| Compound | Symmetry | Case | Functional | Remark | Calculated bandgap energy [eV] |
|---|---|---|---|---|---|
| Al1 Ga1 Nb2 Ta2 | #164 | (2+2) SL | DFT (r2SCAN) | - | 0.0 |
| WBC | P2/m | 1 + 1 superlattice | hybrid DFT (HSE06) | - | 0.0 |
| Ba1 Fe1 O6 Ru1 Sr1 | #216 | (1+1) SL | PBEsol+DMFT | not the ground state | 0.9 |
| Cd1 Mg1 N1 Sc1 | #13 | (2+2) SL | hybrid DFT (HSE06) | - | 0.0 |